First-principles data

| formula | space group | system | functional | remark | result |
|---|---|---|---|---|---|
| Bi2Se | P-3m1 | P substituting for Se (6-fold site), 1 in 12 | DFT-LDA | - | density of states within about 0.4 eV of the Fermi level 0.587 states/eV per atom |
| TaAl | Cmmm, orthorhombic | (010) facet, film thickness 19.0 Å | DFT (PBE) | - | work function 4.10 eV |
| ordered Na₀.₅K₀.₅Cl | P4/mmm, tetragonal | - | DFT (PBE) | - | shear modulus (Hill average) 10.97 GPa; Young's modulus (Hill average) 27.74 GPa; elastic constant C11 33.23 GPa; elastic constant C12 17.78 GPa; elastic constant C13 7.68 GPa; elastic constant C33 43.53 GPa |
| VNbO₄ | P2₁/c, monoclinic | (010) facet, film thickness 9.4 Å | r²SCAN+D3(BJ) | - | work function 5.60 eV |
| ordered In₀.₆Ga₀.₂Al₀.₂Sb | Pm, monoclinic | - | hybrid DFT (HSE06) | doubtful: it includes the strain energy of another functional's geometry | energy of mixing from Ga4AlSb5 and In4AlSb5 in the Cm structure 7.211 meV/atom |
| PdNi3Si4 | Pm | - | MACE-MPA-0 (machine-learned potential) | - | shear modulus (Hill average) 69.69 GPa; Young's modulus (Hill average) 182.4 GPa |
| ScBiGa₂O₆ | R3, rhombohedral | - | DFT (PBEsol) | - | elastic constant C33 204.0 GPa; elastic constant C44 59.34 GPa; highest zone-centre vibration of the computed cell 648.6 cm⁻¹; Poisson's ratio (Hill average) 0.313; longitudinal speed of sound in a polycrystal 5.798 km/s; transverse speed of sound in a polycrystal 3.024 km/s |
| ordered In₀.₅Al₀.₅YN₂ | P3m1, trigonal | (112̄0) facet, film thickness 7.2 Å | HSE06@PBE | - | calculated smallest direct gap 2.231 eV |
| W4S5Se3 | P3m1 | neutral Se vacancy (site 3 of 3), 36-atom cell, from the pure elements | PET-OMat-S+D3(BJ) (machine-learned potential) | - | formation energy 3.08 eV |
| Cu2WS2Se2 | Fmm2 | sheet, 2 layers | PBE+D3(BJ) | - | calculated band gap 1.19 eV |
| ordered Zn₀.₂₅Cd₀.₇₅Te | P4̄3m, cubic | - | bond-order (force field) | - | elastic Debye temperature 183.5 K |
| Pt₃S₂Se₄ | C2/m, monoclinic | Sb substituting for S, on 1 of 6 sublattice sites | PBE+D3(BJ) | doubtful: the average over energy may be far from the value at the Fermi level itself, and can even change the other way | density of states within about 0.4 eV of the Fermi level 0.224 states/eV per atom |